compound; symmetry; system; theory; result
In₉Mg; No. 166; -; r²SCAN+rVV10; K0 46 GPa
ZnPt₆Ti; No. 123; -; r2SCAN; magnetic moment 0.0 μB/atom
PtPdBa₂; No. 164; (202̄1) face; r2SCAN; specific surface energy 0.7 J/m2
ZrW2B3; Cmcm; -; r2SCAN; ΔEf -0.5 eV per atom
CrAl₂La₃O₉; No. 5; -; r2SCAN; "largest local moment 2.31 μ_B; volume magnetization μ0M 0.00 T; energy gain of the FM state over the most stable alternative spin configuration -37 meV per magnetic atom"
Zr5Si3N; P63/mcm; -; r2SCAN; atomic volume 17 Å^3/atom
Ba2EuReO6; Fm-3m; -; r2SCAN; magnetic moment 0.8 μB/atom
In₂RhMg; No. 63; (130) face; r2SCAN; electron work function 3.9 eV
Ac₃AsSe₃; No. 161; (022̄1) face; r2SCAN; specific surface energy 0.8 J/m2
Nb₂₂S₃₆F₇; No. 8; (001) face; r²SCAN+rVV10; specific surface energy 0.0 J/m2
Ga₄Ca; No. 12; (100) face; r2SCAN; specific surface energy 0.6 J/m2
InBi₂TlLi₈O₁₂; No. 3; -; r2SCAN; ΔEf -1.6 eV per atom